Q: What does RPBE give for Ti diffusion along the Σ11 [1-10] symmetric tilt boundary with a (113) boundary plane in fcc Cu (remark: the same calculation in r2SCAN missed its lab check)?
A: The migration energy of the Ti–vacancy pair on Cu sites along [1-10] is 0.54 eV and the migration energy of the Ti–vacancy pair on Cu sites along [33-2] is 0.90 eV.